| Formula | Symmetry | System | Functional | Remark | Result |
|---|---|---|---|---|---|
| GeIn2Pd5 | Pbam | - | v2-sregTM | - | theoretical band gap 0.00 eV |
| Al3P2Sb | P3m1 | As substituting for P (site 1 of 2), 1 in 18 | revTPSS | doubtful: it includes the strain energy of another functional's geometry | substitution energy 0.17 eV |
| FeIr2(100) slab | C2/m | t_film = 14.0 Å | HSE06 | not the ground state; doubtful: it includes the strain energy of another functional's geometry | surface energy 2.74 J/m2 |
| YPdAl | Pnma | (001) surface, 3.8 Å film | PBEsol | - | surface energy 1.41 J/m2 |
| La2LuO6Y | P2_1/c | La-site Ba, 1/8 substitution | r²SCAN | - | net spin moment of the cell 0.972 μB; largest spin moment on one atom 0.089 μB |
| IrNaS2 | P-3m1 | - | PBEsol | - | energy of formation -0.75 eV/atom |
| MnNiSe2(10-10) slab | P-3m1 | t_film = 12.6 Å | LDA | - | net moment 0.79 μB/atom |
| Al5Cr3V | Imm2 | - | LDA | doubtful: the cells may differ in a second way, such as a distortion that only some of them made, so their differences needn't come from the stated change | density of states within about 0.4 eV of the Fermi level 0.775 states/eV per atom |